Computed values

crystal & space group & method & result \\
\hline
Ba2Eu2ZnPtO8 & Pnma, No. 62 & r²SCAN & Zn–O nearest-neighbor distance 1.93 angstrom; Pt–O nearest-neighbor distance 2.02 angstrom; Eu–O nearest-neighbor distance 2.30 angstrom; Ba–O nearest-neighbor distance 2.62 angstrom \\
La3Rh7Sb4 & C2/m, No. 12 & r²SCAN & Rh–Sb nearest-neighbor distance 2.62 angstrom; La–Rh nearest-neighbor distance 2.99 angstrom; La–Sb nearest-neighbor distance 3.11 angstrom \\
neptunium trihydride & P6_3/mmc, No. 194 & r²SCAN & closest H–H contact distance 2.11 angstrom; Np–H nearest-neighbor distance 2.17 angstrom \\
CsTl2Mn3Cl9 & R-3m, No. 166 & r²SCAN+U+rVV10 & Mn–Cl nearest-neighbor distance 2.49 angstrom; Cs–Cl nearest-neighbor distance 3.53 angstrom; Tl–Cl nearest-neighbor distance 3.53 angstrom \\